Compound  Symmetry  Functional  Remark  Calculated absorption edge offset above Eg [eV]  E_onset (direct absorption, α = 10/μm) [eV]  Linear absorption coefficient (direct transitions, 589 nm) [per μm]  Ideal PCE at 0.5 μm absorber thickness (direct transitions only) [%]
Cs3O8Se2  C2  r2SCAN shifted to the HSE06 gap  -  0.00  2.17  0.00  14.9
Br6ClNb3Se  P3m1  r2SCAN+rVV10 shifted to the HSE06 gap  -  0.00  1.86  3.8  30.5
CdO  P42/mnm  r2SCAN shifted to the HSE06 gap  -  0.00  1.72  12  32.8
DyTe2Tl  R-3m  r2SCAN+rVV10 shifted to the HSE06 gap  4f levels left out  1.50  2.95  0.018  4.2
Cs2Re2S5  R-3c  r2SCAN+rVV10 shifted to the HSE06 gap  -  0.11  2.58  0.88  19.4
Na2Pb3S6Th  C2/m  r2SCAN shifted to the HSE06 gap with spin–orbit coupling  -  0.21  2.92  0.00  12.9
BaNb(PO4)2  C2/m  r2SCAN shifted to the HSE06 gap  -  0.61  3.50  0.00  3.8
P11Rb3  Pbcn  r2SCAN+rVV10 shifted to the HSE06 gap  -  0.15  2.96  0.00  7.8